{"compound": "Sr2Ti3O8", "space_group": "C2/m, monoclinic", "method": "r2SCAN meta-GGA", "unit-cell edge length a [Å]": 11.74, "lattice parameter b [Å]": 6.146, "c-axis length [Å]": 5.132, "mass density [g/cm3]": 4.265, "avg. NN distance rNN [Å]": 2.012, "conventional unit cell angle β [°]": 110.0}
{"compound": "TiWCo5Pt", "space_group": "Pmm2, orthorhombic", "method": "HSEsol", "calculated VBM–CBM gap [eV]": 0.0}
{"compound": "NbWO4", "space_group": "Cmmm, orthorhombic", "method": "HSE06 hybrid DFT", "calculated VBM–CBM gap [eV]": 0.0}
{"compound": "MnFe2PdNi2", "space_group": "P4mm, tetragonal", "method": "HSEsol", "remark": "doubtful: it relaxed to a cell whose proportions differ from the given one's by over 8%", "calculated VBM–CBM gap [eV]": 0.0}
{"compound": "La2PtAuGa4Al8", "space_group": "I4/mmm", "method": "r2SCAN meta-GGA", "elastic constant C44 [GPa]": 72.98, "polycrystalline Poisson's ratio ν (Hill average)": 0.240, "longitudinal sound velocity vl (polycrystalline) [km/s]": 5.297, "polycrystalline transverse sound velocity [km/s]": 3.099, "Debye temperature from elastic constants [K]": 382.5}
{"compound": "CsRb2ReO4", "space_group": "I-42m, tetragonal", "method": "DFT (PBEsol)", "formation energy [eV/atom]": -1.7}
{"compound": "NaF2H", "space_group": "R-3m, rhombohedral", "experimental value": "formation enthalpy = -216.6 kcal/mol (298 K)", "method": "SevenNet-0 (machine-learned potential)", "formation energy [eV/atom]": -2.2}
{"compound": "Pt6HfGe4", "space_group": "P-6m2, hexagonal", "method": "PET-OMat-S (machine-learned potential)", "formation energy [eV/atom]": -0.5}